Computed values

- Mg$_8$Ga in I4/mmm: r2SCAN meta-GGA density of states N(E) averaged over approximately E$_F$ ± 0.4 eV 0.366 states/eV per atom
- Mg$_8$PSe$_7$ in Cm, far pair: revPBE0 (remark: doubtful: it includes the strain energy of another functional's geometry) pair binding energy (negative = bound) -0.035 eV
- Sr6Sb3O2, (101) film, about 15 Å thick (on the ordered crystal's own axes), with C for the outermost O: HSEsol vacuum work function 3.56 eV
- Hf$_3$S$_4$Te$_2$ in P3m1, neutral Hf monovacancy (site 2 of 3), 36-atom cell: r2SCAN meta-GGA (remark: doubtful: the cell, or its vacuum, may be too small for this result) density of states N(E) averaged over approximately E$_F$ ± 0.4 eV 0.175 states/eV per atom
- Li2V2Os2SnPb in P-4m2: HSE06 hybrid DFT V/N 14.9 Å^3/atom
- ordered PtSSe$_{0.8}$Te$_{0.2}$ in P3m1, neutral S monovacancy (site 5 of 5), 45-atom cell: r²SCAN+D3(BJ) mean outward displacement of first-shell atoms from the defect site -0.008 Å, maximum host-atom displacement 0.134 Å
- KMnCl3 in P4/mbm: WC (remark: not the ground state; doubtful: it includes the strain energy of another functional's geometry) ΔH$_f$ -1.42 eV per atom; vs lab value: KMnCl3 (phase not stated): formation enthalpy = -223.4 kcal/mol, or -1.938 eV/atom (298 K, solution calorimetry)
- Ti$_5$In in Cmmm, (010) surface plane, 12.5 Å film: HSE06 hybrid DFT vacuum work function 3.91 eV